First-principles data

Q: What does GGA-PBEsol give for a substitutional cobalt impurity at the copper site (Co_Cu) in cupric oxide (CuO) [P42/mmc, no. 131] (1 in 16)?
A: The electronic density of states near the Fermi level (within about 0.4 eV) is 0.616 states/eV per atom, the electron spin polarization in an energy window around EF is -6.65 %, the net spin magnetization integrated over the cell is 0.997 Bohr magnetons and the max. atomic spin moment ms is 0.790 Bohr magnetons.

Q: What does GGA-PBEsol give for ordered Zr0.2Ti0.8 [I4/m, no. 87]?
A: The lowest Γ-point phonon frequency excluding acoustic modes (imaginary reported as negative) is 123.6 cm⁻¹.

Task: estimate the GGA-PBEsol result for SnGeSSe [Pmmn, no. 59].
Answer: lowest Γ-point phonon frequency excluding acoustic modes (imaginary reported as negative) -107.8 cm⁻¹

Task: estimate the LDA result for Ge substituting for Si in Co3Si [Fm-3m] (1 in 8) (remark: doubtful: it includes the strain energy of another functional's geometry).
Answer: ΔE_sub 0.87 eV

Task: estimate the GGA-PBEsol result for a (1 1 0)-oriented surface of RhPtNi2 [P4mm, no. 99] (3.8 Å film).
Answer: E_vac − EF 5.39 eV

Task: estimate the v2-sregTM result for the (110) surface of MgSn2 [C2/m] (12.3 Å film).
Answer: E_vac − EF 3.72 eV

Q: What does r2SCAN+rVV10 give for a substitutional rhodium impurity at the iridium site (Rh_Ir) in iridium triarsenide (IrAs3) [Im-3, no. 204] (1 in 8)?
A: The ΔE_sub is -0.04 eV.

Task: estimate the HSE result for a (11-20)-oriented surface of InAl3P2As2 [R3m, no. 160] (6.0 Å film).
Answer: computed minimum direct band gap 1.141 eV

Task: estimate the optB86b-vdW result for SrMg2Cu2Sn2 [R-3m, no. 166] (remark: doubtful: it includes the strain energy of another functional's geometry).
Answer: formation energy -0.32 eV per atom

Q: What does r²SCAN give for Re substituting for Ga (6-fold site) in Ga2GeO5 [Pnnm] (1 in 8) (remark: doubtful: the moment doesn't fit the electron count, so bands are partly filled on this k-mesh)?
A: The net spin magnetization integrated over the cell is 2.319 Bohr magnetons and the max. atomic spin moment ms is 1.312 Bohr magnetons.

In experiments on undoped Ca2Sb2O7 (Imma), the band gap is 4.02 eV.
Q: What does HISS give for a substitutional sulfur impurity at the oxygen site (S_O) (2-fold site) in weberite calcium pyroantimonate (1 in 28)?
A: The computed largest Eg near the Fermi energy is 4.161 eV and the computed E_LUMO − E_HOMO is 4.161 eV.

Q: What does r²SCAN give for a neutral silver-on-copper antisite (Ag_Cu) (4-fold site) in Sr2AgCu3As4 [P-4m2, no. 115] (30-atom cell, from the pure elements)?
A: The energy of formation is -0.10 eV.